Compound & Symmetry & Method & Result & experimental value \\
\hline
Zr$_3$S$_4$Se$_2$ & C2/m & PBE+D3(BJ) & atomic volume 22.7 Å³/atom & - \\
L12 LaTl$_3$ & Pm$\bar{3}$m & PBEsol & unit-cell edge length a 4.790 Å & a = 4.803 Å (L1_2) \\